Simulation summary

Formula; Space group; System; Functional; Result
AuPdTi; Cmmm, #65; periodic 1/1 multilayer; PBEsol; volume 15.7 Å³/atom
Co4GaMn2Si; P4/mmm, #123; periodic 1/1 multilayer; r2SCAN; net magnetic moment 1.13 μB/atom
AgAu4Sr; P-6m2, #187; -; PET-MAD-S 1.6 (machine-learned potential); bulk modulus 90 GPa
MoPd4Pt4W; P2_1/m, #11; periodic 2/2 multilayer; r2SCAN; formation energy -0.21 eV/atom